{"compound": "WMoS₂Te₂", "space_group": "P3m1, #156", "system": "P_S (next to 3 W), substituted fraction x = 1/8", "method": "PBE+D3(BJ)", "length of lattice vector a [Å]": 3.333, "cell length c [Å]": 12.60, "average bond length at the dopant site (3 nearest neighbors) [Å]": 2.416, "lattice volume change on a per-atom basis [%]": -0.669}